DFT results

Compound  Space group  Case  Theory  Remark  Calculated smallest direct gap [eV]  measured
CdHgSe2  P3m1  -  HSE06+D3(BJ)  -  0.641  -
GeSi2O6  C222, No. 21  -1.5% biaxial strain in the (001) plane  HSE06@PBE  -  6.438  -
AlInPAs  Pmm2, No. 25  -1.2% biaxial strain in the (001) plane  GW (G₀W₀@PBE)  -  1.534  -
FeSi-type cobalt monosilicide  -  -3% uniaxial strain along [001]  B3LYP  doubtful: the step to a band edge, which was taken from another method's bands, may not hold here  0.651  -
GaAlN2  P-6m2  -  GW (G₀W₀@PBE)  -  2.957  -
TiSi3O8  P3m1  -  PBE  -  4.398  -
SnGeSi2O8  Pm, No. 6  -2.25% biaxial strain in the (100) plane, other dimensions held  r2SCAN  -  3.766  -
Hf2CaBaO6  P4/mmm, No. 123  -  HSEsol  -  5.466  -
A-type yttrium oxide  -  -1% biaxial strain in the (10-10) plane  HSE06@PBE  -  6.425  unstrained Y2O3 (Ia-3): band gap 5.6 eV (approximate value)
antifluorite rubidium selenide  -  -  PBE0  -  3.941  -
6H-zinc selenide  -  started as P63mc  HSE06@PBE  -  2.394  ZnSe (F-43m): band gap 2.7 eV (p-type)
Sn2ZnMgO6  R3, No. 146  -  HSE06@PBE  -  3.363  -
alpha-germanium telluride  R3m, No. 160  +1% biaxial strain in the (0001) plane  HSE03  -  0.634  -
YSc2InN4  Pmm2  -  HSEsol  -  1.733  -
NbTaLi2O6  R3, No. 146  -  PBEsol  -  3.489  -
ordered Hf0.5Zr0.5O2  P-4m2, No. 115  -  PBE  -  4.346  -
Zn2As2O7 (zinc pyroarsenate)  C2/m, No. 12  +1% uniaxial strain along [010]  r2SCAN  -  3.134  -
Sn4SSeTe2  Pm, No. 6  +1.6% biaxial strain in the (001) plane  PBE  -  0.842  -
monoclinic aluminum niobate  C2/m, No. 12  -  HSE06@PBE  -  5.821  -
MgZn7S6Se2  P3m1  +3% biaxial strain in the (0001) plane  HSE06  -  2.729  -
ordered Ta0.5Nb0.5N  Imm2, No. 44  -  HSE06@PBE  -  1.229  -
MoTe2 (molybdenum ditelluride)  -  two-dimensional structure, -1.2% biaxial strain in its plane  PBE  -  1.183  -
GeS2 (germanium disulfide)  P4_2/nmc, No. 137  -3% biaxial strain in the (001) plane  HSE06@PBE  -  2.640  -
HfCd2Li4GeS8  Pm, No. 6  at 0.5 GPa  HSE06  -  3.714  -
Cd2Hg2S3Se  P3m1, No. 156  -  PBE+D3  doubtful: the gap is so narrow that the bands may be crossed or inverted  0.035  -
SnO2 (tin dioxide)  I4_1/amd, No. 141  on the lattice of TiO2  PBEsol  -  4.084  unstrained SnO2 (rutile, P42/mnm): band gap 3.5 eV
HfGeSi2O8  C2/m, No. 12  -  PBEsol  -  3.243  -
B1 cesium chloride  -  -  PBE  -  4.864  CsCl (CsCl type, Pm-3m): band gap 8.3 eV (mostly low-temperature values)
SnZrS3Se  P3m1, No. 156  -  vdW-DF-cx  -  1.181  -
PtTe2 (platinum ditelluride)  -  two-dimensional structure  LDA  -  1.118  -
SnMg2GeO6  R3, No. 146  -  PBEsol  -  2.425  -
SnGeSeTe  R3m  +1% biaxial strain in the (11-20) plane  LDA  -  0.368  -